DFT results

According to DFT (r2SCAN), a C vacancy with added H near the interface of nitrided SiO2 on the polar faces of 4H-SiC (3.8 Å into the 4H-SiC from interface 1, the Si face, (0001), of 4H-SiC against nitrided SiO2) (remark: one site in one model; a metastable level in HSE06; the same calculation in HSE06 missed its lab check) has a transition level above valence band of 4H-SiC (+3/+2) of 0.31 eV and a transition level above valence band of 4H-SiC (+2/+1) of 0.31 eV.